Computed values

Crystal	Symmetry	Functional	Density of states within about 0.4 eV of the Fermi level [states/eV per atom]	Spin polarisation near the Fermi level [%]	Largest spin moment on one atom [μB]
SnCdCu<sub>2</sub>O<sub>4</sub>	P-3m1	PBEsol+U	0.365	-29.50	0.217